Task: estimate the DFT (r2SCAN) result for PdCuZn2 in Pmmn.
Answer: C_abs/V of a small sphere in water (400–700 nm) 30 μm²/μm³ and C_abs/V of a small sphere in water (700–1350 nm) 1.9 μm²/μm³

Task: estimate the r2SCAN+rVV10 result for CuSbSe2 in R3m.
Answer: C_abs/V of a small sphere in water (400–700 nm) 12 μm²/μm³ and C_abs/V of a small sphere in water (700–1350 nm) 2.3 μm²/μm³

Task: estimate the DFT (r2SCAN) result for BaSrSn6 in P-6m2.
Answer: C_abs/V of a small sphere in water (400–700 nm) 11 μm²/μm³ and C_abs/V of a small sphere in water (700–1350 nm) 3.6 μm²/μm³

Q: What does DFT (r2SCAN) give for Ge6Ir7Y4 in Im-3m, #229?
A: The C_abs/V of a small sphere in water (400–700 nm) is 8.1 μm²/μm³ and the C_abs/V of a small sphere in water (700–1350 nm) is 2.8 μm²/μm³.

Q: What does DFT (r2SCAN) give for GaPdV2 in P4/mmm, #123?
A: The C_abs/V of a small sphere in water (400–700 nm) is 11 μm²/μm³ and the C_abs/V of a small sphere in water (700–1350 nm) is 6.0 μm²/μm³.

Task: estimate the DFT (r2SCAN) result for Sr2PtRhN2 in Pmmm.
Answer: C_abs/V of a small sphere in water (400–700 nm) 29 μm²/μm³ and C_abs/V of a small sphere in water (700–1350 nm) 5.8 μm²/μm³

Task: estimate the r2SCAN+rVV10 result for HfSe4Ta in C2/m, #12.
Answer: C_abs/V of a small sphere in water (400–700 nm) 19 μm²/μm³ and C_abs/V of a small sphere in water (700–1350 nm) 7.1 μm²/μm³

Q: What does DFT (r2SCAN) give for Fe7N2Sn in P4/mmm, #123?
A: The C_abs/V of a small sphere in water (400–700 nm) is 14 μm²/μm³ and the C_abs/V of a small sphere in water (700–1350 nm) is 4.4 μm²/μm³.

Q: What does r2SCAN+rVV10 give for Ba2S3Sb in Immm, #71?
A: The C_abs/V of a small sphere in water (400–700 nm) is 10 μm²/μm³ and the C_abs/V of a small sphere in water (700–1350 nm) is 13 μm²/μm³.

Q: What does DFT (r2SCAN) give for Au5Ca2Zn5 in Pmmm, #47?
A: The C_abs/V of a small sphere in water (400–700 nm) is 31 μm²/μm³ and the C_abs/V of a small sphere in water (700–1350 nm) is 2.7 μm²/μm³.

Q: What does DFT (r2SCAN) give for BErNi4 in P6/mmm, #191?
A: The C_abs/V of a small sphere in water (400–700 nm) is 16 μm²/μm³ and the C_abs/V of a small sphere in water (700–1350 nm) is 4.5 μm²/μm³.

Task: estimate the DFT (r2SCAN) result for Al20PrTi2 in Fd-3m, #227.
Answer: C_abs/V of a small sphere in water (400–700 nm) 10 μm²/μm³ and C_abs/V of a small sphere in water (700–1350 nm) 2.1 μm²/μm³

Q: What does DFT (r2SCAN) give for MgHfAgIn in P4mm?
A: The C_abs/V of a small sphere in water (400–700 nm) is 12 μm²/μm³ and the C_abs/V of a small sphere in water (700–1350 nm) is 4.9 μm²/μm³.

Q: What does r2SCAN+rVV10 give for La4Sb2N in I4/mmm?
A: The C_abs/V of a small sphere in water (400–700 nm) is 14 μm²/μm³ and the C_abs/V of a small sphere in water (700–1350 nm) is 13 μm²/μm³.

Q: What does DFT (r2SCAN) give for α-Ta5Si3 in I4/mcm?
A: The C_abs/V of a small sphere in water (400–700 nm) is 15 μm²/μm³ and the C_abs/V of a small sphere in water (700–1350 nm) is 5.2 μm²/μm³.

Task: estimate the DFT (r2SCAN) result for Nb2PdTa in Cmmm, #65.
Answer: C_abs/V of a small sphere in water (400–700 nm) 13 μm²/μm³ and C_abs/V of a small sphere in water (700–1350 nm) 3.3 μm²/μm³

Task: estimate the r2SCAN+U result for F8FeMn2 in I-42m, #121.
Answer: C_abs/V of a small sphere in water (400–700 nm) 8.3 μm²/μm³ and C_abs/V of a small sphere in water (700–1350 nm) 7.5 μm²/μm³

Q: What does DFT (r2SCAN) give for Al5La2Pt4 in Fmmm, #69?
A: The C_abs/V of a small sphere in water (400–700 nm) is 19 μm²/μm³ and the C_abs/V of a small sphere in water (700–1350 nm) is 6.8 μm²/μm³.

Q: What does DFT (r2SCAN) give for InPd4Sr in F-43m, #216?
A: The C_abs/V of a small sphere in water (400–700 nm) is 19 μm²/μm³ and the C_abs/V of a small sphere in water (700–1350 nm) is 4.0 μm²/μm³.

Task: estimate the DFT (r2SCAN) result for Ba2Ga3Ni4Si in P-4m2, #115.
Answer: C_abs/V of a small sphere in water (400–700 nm) 27 μm²/μm³ and C_abs/V of a small sphere in water (700–1350 nm) 6.2 μm²/μm³

Q: What does DFT (r2SCAN) give for BaLaAl2Ge2 in P-3m1?
A: The C_abs/V of a small sphere in water (400–700 nm) is 14 μm²/μm³ and the C_abs/V of a small sphere in water (700–1350 nm) is 7.6 μm²/μm³.

Q: What does DFT (r2SCAN) give for Ca4Ga3Pt in Pmm2, #25?
A: The C_abs/V of a small sphere in water (400–700 nm) is 28 μm²/μm³ and the C_abs/V of a small sphere in water (700–1350 nm) is 7.1 μm²/μm³.

Q: What does DFT (r2SCAN) give for Mg2Pt2Sn in Immm, #71?
A: The C_abs/V of a small sphere in water (400–700 nm) is 22 μm²/μm³ and the C_abs/V of a small sphere in water (700–1350 nm) is 8.0 μm²/μm³.

Task: estimate the DFT (r2SCAN) result for Ru4TaV3 in R-3m, #166.
Answer: C_abs/V of a small sphere in water (400–700 nm) 7.6 μm²/μm³ and C_abs/V of a small sphere in water (700–1350 nm) 3.7 μm²/μm³

Task: estimate the DFT (r2SCAN) result for Ag3Al4AuLa2 in P-4m2, #115.
Answer: C_abs/V of a small sphere in water (400–700 nm) 25 μm²/μm³ and C_abs/V of a small sphere in water (700–1350 nm) 6.8 μm²/μm³

Task: estimate the DFT (r2SCAN) result for Ir2Ta3V3 in Pmm2, #25.
Answer: C_abs/V of a small sphere in water (400–700 nm) 10 μm²/μm³ and C_abs/V of a small sphere in water (700–1350 nm) 3.0 μm²/μm³

Task: estimate the DFT (r2SCAN) result for Ti4CN in P2/m.
Answer: C_abs/V of a small sphere in water (400–700 nm) 15 μm²/μm³ and C_abs/V of a small sphere in water (700–1350 nm) 6.0 μm²/μm³

Q: What does DFT (r2SCAN) give for YScPtAu in P4mm?
A: The C_abs/V of a small sphere in water (400–700 nm) is 29 μm²/μm³ and the C_abs/V of a small sphere in water (700–1350 nm) is 7.1 μm²/μm³.

Q: What does DFT (r2SCAN) give for IrLa2Pt in P2_1/m, #11?
A: The C_abs/V of a small sphere in water (400–700 nm) is 11 μm²/μm³ and the C_abs/V of a small sphere in water (700–1350 nm) is 5.3 μm²/μm³.

Task: estimate the r2SCAN+rVV10 result for CuTe3 in R-3m, #166.
Answer: C_abs/V of a small sphere in water (400–700 nm) 7.3 μm²/μm³ and C_abs/V of a small sphere in water (700–1350 nm) 1.5 μm²/μm³

Task: estimate the DFT (r2SCAN) result for Pd2Sn3Sr2 in C2/m, #12.
Answer: C_abs/V of a small sphere in water (400–700 nm) 21 μm²/μm³ and C_abs/V of a small sphere in water (700–1350 nm) 6.8 μm²/μm³

Q: What does DFT (r2SCAN) give for Ti4Zn3 in P6/mmm, #191?
A: The C_abs/V of a small sphere in water (400–700 nm) is 19 μm²/μm³ and the C_abs/V of a small sphere in water (700–1350 nm) is 6.2 μm²/μm³.